Computed values

| crystal | space group | theory | modulus of rigidity [GPa] | Young's modulus [GPa] | Poisson's coefficient ν | mass per unit volume [g/cm³] | bulk modulus of elasticity [GPa] | elastic anisotropy index Aᵁ |
|---|---|---|---|---|---|---|---|---|
| InTeF | P21/m | r2SCAN+rVV10 | 6.9 | 19.1 | 0.37 | 5.81 | 21.1 | 13 |